Simulation summary

formula & system & theory & remark & result \\
\hline
rocksalt magnesia & As interstitial & G₀W₀@r2SCAN + r2SCAN relaxation energies & a lower state may be missing; the host's gap may be too narrow; not converged with the cell's size; not checked against measurements & ε(+1/-1) − Ev 4.68 eV \\
polar o-ZrO₂ with 3.12% of the cations replaced by Ca and 1.56% of the O sites left vacant as compensation & film orientation (111), +1% biaxial strain, single quasi-random Zr₃₁CaO₆₃ supercell, lowest unconstrained path located for switching 32 formula units & HSE06 on r2SCAN+rVV10 geometries & not checked against measurements & polarization reversal barrier 22.0 meV per formula unit \\
tetragonal germania & F substitutional on O neighboring a N substitutional on O, charge 0, atom: N with 3 Ge at 1.81 to 1.85 Å, part of the defect & HSE06 ΔSCF on r2SCAN geometries & such values missed their lab check & N 1s core-level binding energy shift relative to substitutional N on the O site in charge state -1 0.79 eV \\
gas-phase PFBr₂ fragmenting into PBr₂ and atomic fluorine & - & ωB97M-V//ωB97X-D3(BJ) & not checked against measurements & bond dissociation energy at 0 K 4.95 eV \\
AlN constrained to the flat-layered hexagonal structure with Sc (16.7% of total cations) segregated to every second cation layer along [0001] & Al₄₀Sc₈N₄₈ supercell, cell shape and volume relaxed to zero stress & HSE06 on r2SCAN+rVV10 geometries & not checked against measurements & VBM relative to wurtzite, aligned at the anions 1.37 eV; conduction-band offset relative to the wurtzite phase, aligned at the anions 0.18 eV \\
initially bare Si0.5Ge0.5(100), with buckled dimers (p(2×2)), after adsorbing 13.1 F per nm² & periodic surface cell, 1.23 nm² in area & HSE06//r2SCAN+rVV10 & a rebuilt layer, which a real surface needn't reach; one random arrangement of the alloy; r2SCAN+rVV10 missed its lab check on level shifts & E_VBM − E_vac for the upper half of the slab -6.71 eV; lowest unoccupied state in the upper half of the slab, referenced to the vacuum level -5.44 eV \\
an isolated pair of neutral Sb and Hg atoms & lowest electronic state found, positive if the Hg end is positive & scalar-relativistic r2SCAN & - & electric dipole moment μ(r = 1.5 Å) 0.74 D; electric dipole moment μ(r = 1.6 Å) 1.03 D; electric dipole moment μ(r = 1.8 Å) 1.48 D; electric dipole moment μ(r = 2 Å) 1.81 D; electric dipole moment μ(r = 2.2 Å) 2.08 D; electric dipole moment μ(r = 2.4 Å) -0.36 D \\
N dangling bond (backed by three Ga) near the interface of Al₂O₃ on GaN(0001) & 1.0 Å into the GaN from interface 2, the N face, (000-1), of GaN against Al2O3, total charge +1, reaction: among the atoms of N-H + H on an anion, a step that breaks N-H, O-H, Al-O, Al-O and Al-O and forms N-H, O-Al and O-H & HSE06 hybrid DFT & one path at one site in one model; not checked against measurements & final-state energy minus the summed energies of the lone neutral dangling bond, gas-phase H₂ and a hole at the GaN valence band edge -4.16 eV \\
gaseous FeO2⁺ & rearranged, cation of: iron dioxide & ωB97M-V//ωB97X-D3(BJ) & spin-contaminated; lacks the spin-orbit correction & ground state multiplicity M 4 \\
a-In–Ga–Zn–O with cation ratio In:Ga:Zn = 5:1:3 & H atom (of a hydroxyl; nearest O at 1.005 and 1.68 Å; its O has In at 2.21 Å (which has 6 O), In at 2.33 Å (6 O), In at 2.44 Å (5 O)) at interstitial H (charge +1; as a hydroxyl; nearest metals In at 2.5 Å, In at 2.6 Å, In at 2.7 Å, In at 2.7 Å and In at 3.0 Å) & LAK on r2SCAN geometries & such values missed their lab check, which had only other elements; a learned potential made the glass & ²H quadrupole coupling constant C_Q 0.178 MHz; electric field gradient asymmetry parameter 0.10 \\
tetragonal (P42/nmc) Hf₀.₅Zr₀.₅O₂ co-doped with 12.5 at.% Al and 6.25 at.% W (cation basis) & relaxed lattice parameters and positions (zero stress), one Hf₁₃Zr₁₃Al₄W₂O₆₄ SQS, no configurational averaging & r2SCAN+rVV10 & the tetragonal cell is distorted, and is tetragonal only on average & effective coordination number of aluminum 4.5; average bond length lav of Al 1.850 Å; effective coordination number of hafnium 6.5; average bond length lav of Hf 2.124 Å; effective coordination number of zirconium 6.3; average bond length lav of Zr 2.129 Å \\
gaseous GeHF2 & name: difluorogermyl radical & ωB97M-V without VV10//ωB97X-D3(BJ) & not checked against measurements & α_iso (static, electronic) 4.68 Å3 \\
Si₂H₆* + Cl* → SiH₃SiH₂* + HCl* step on the (111) surface of Cu & - & r2SCAN+rVV10//rev-vdW-DF2 & the same calculation in rev-vdW-DF2 missed its lab check; an adsorbate has partly split; the top lies below the separated reactants or products & ΔE‡ from the separately adsorbed reactants 1.23 eV \\
gas-phase electron-impact dissociative ionization ZnCl(NC₄H₈) + e⁻ → Cl⁺ + Zn(NC₄H₈) + 2e⁻ & ligand: pyrrolidino & ωB97M-V//ωB97X-D3(BJ) & not checked against measurements & thermochemical threshold Eth(0 K) 17.60 eV \\
dried a-SiO₂ with strained, exposed Si sites and 1.4 free OH/nm² & reaction SnCl4 → SnCl3* + Cl*, 1.45 nm² of surface per supercell & HSE06-D3(BJ)//r2SCAN+rVV10 & r2SCAN+rVV10 missed its lab check on barriers; an unconfirmed saddle; one patch of a glass that a learned potential made; the slab has a lower form & activation barrier relative to the adsorbed state 0.59 eV; ΔE‡ relative to the separated reactants -0.38 eV \\
monoclinic hafnia & interstitial O, charge +2, C1 symmetry, atom: the defect's O, with 2 O and 2 Hf as neighbours & RPBE at r2SCAN's lattice & - & Einstein wavenumber ν̃_E in the stiffest direction with the remaining atoms held fixed 579 1/cm \\